{"compound": "MgPb5Cu4In4", "space_group": "C2/m, #12", "method": "PBEsol", "remark": "doubtful: the cell and its end members may not have kept one structure", "mixing enthalpy with respect to Cmmm Mg3Cu2In2 and Cmmm Pb3Cu2In2 [meV atom⁻¹]": -11.53}